## rhombohedral Sc$_4$Pt$_2$Ag in R$\bar{3}$m, rhombohedral
BEEF-vdW results
remark: doubtful: it includes the strain energy of another functional's geometry
formation energy: -0.74 eV per atom

## monoclinic OsBiSe in P2$_1$/c, monoclinic
LAK results
remark: doubtful: it includes the strain energy of another functional's geometry
formation energy: 0.08 eV per atom

## monoclinic Ba$_2$GeNAs in P2$_1$/m, monoclinic
HSE06 results
formation energy: -0.77 eV per atom

## hexagonal Ru$_3$Ga in P6$_3$/mmc, hexagonal
HSE06 results
formation energy: 0.06 eV per atom

## W6Si3CN2 in P2
rev-vdW-DF2 results
remark: doubtful: it includes the strain energy of another functional's geometry
formation energy: -0.02 eV per atom

## ZrTi6Ge4 in R-3m
r2SCAN+SOC results
remark: doubtful: it includes the strain energy of another functional's geometry
formation energy: -0.66 eV per atom

## Ba2ScO4 in I4/mmm
r2SCAN results
formation energy: -3.00 eV per atom

## monoclinic arsenic trisulfide in C2, monoclinic
RPA@r2SCAN results
remark: doubtful: it includes the strain energy of another functional's geometry
formation energy: -0.23 eV per atom
observed: As2S3 (orpiment, P21/c): formation enthalpy = -91.6 kJ/mol, or -0.19 eV/atom (298.15 K)

## monoclinic Ta$_2$Nb$_4$CN$_5$ in C2/m, monoclinic
LDA results
remark: doubtful: it includes the strain energy of another functional's geometry
formation energy: -1.57 eV per atom

## Ba2Sr2Zn3F14 in P3
PBEsol results
formation energy: -3.23 eV per atom

## GaAl7Sb7As in Pmm2
r2SCAN results
formation energy: -0.27 eV per atom

## MgAlScCd in I4/mmm
r2SCAN results
formation energy: -0.21 eV per atom

## orthorhombic Sc$_4$TaP$_3$N$_2$ in Imm2, orthorhombic
r2SCAN results
formation energy: -1.45 eV per atom

## tetragonal MgAlFe$_2$Ni$_4$C$_2$ in I4/mmm, tetragonal
SevenNet-l3i5 (machine-learned potential) results
formation energy: -0.23 eV per atom

## hexagonal Zr$_2$Ta$_3$Ir in P6$_3$/mmc, hexagonal
r2SCAN results
formation energy: -0.42 eV per atom

## Sc6Ru3Ir2 in Immm
r2SCAN+SOC results
formation energy: -0.72 eV per atom